1. Rb3Cl2Br in P-6m2, -1.2% uniaxial strain along [0001]: PBE mean transverse strain 0.322 %
2. HfZrCN in P3m1, -2.4% [11̄00] uniaxial strain: r2SCAN mean transverse strain 0.543 %
3. Sr₂TiNbO₆ in P4/mmm, -1.2% [001] uniaxial strain: PBEsol mean transverse strain 0.252 %
4. CuGa₅Se₈ in P4̄2m, -3.6% [110] uniaxial strain: PBEsol mean transverse strain 0.826 %
5. NbCo₂Pt in P4/mmm, -1% [110] uniaxial strain: PBEsol mean transverse strain 0.277 %
6. MnPtNi₆ in P4/mmm, +1% [110] uniaxial strain: PBEsol mean transverse strain -0.297 %
7. Mg₂ZnO₃ in P3̄m1, -1.6% [0001] uniaxial strain: r2SCAN mean transverse strain 0.335 %
8. TiSn3S4Se4 in P3m1, -1% uniaxial strain along [0001]: PBE+D3(BJ) mean transverse strain 0.099 %
9. HfWCN in P3m1, +0.5% [0001] uniaxial strain: PBEsol mean transverse strain -0.081 %
10. Cs₂TiF₆ in P3̄m1, +1.2% [11̄00] uniaxial strain: r2SCAN mean transverse strain -0.414 %
11. ordered HgSe₀.₅Te₀.₅ in R3m, -2% [0001] uniaxial strain: PBE mean transverse strain 0.577 %
12. BaYMn₂O₅ in P4/mmm, -1.2% [001] uniaxial strain: PBEsol (remark: not the ground state) mean transverse strain -0.171 %